Task: estimate the r2SCAN result for P segregated at the Σ9 (221)[1-10] symmetric tilt grain boundary in fcc Cu (substitutional at the most open Cu site, one solute per 0.77 nm²) (remark: this method missed its lab check).
Answer: segregation energy ΔE_seg from a bulk Cu substitutional site (negative if bound) -0.35 eV